Computed values

| formula | symmetry | functional | abs(m_spin) on Pu (SOC) [μ_B] |
|---|---|---|---|
| K₃LiPu₂O₉ | P-3m1 | r2SCAN | 1.10 |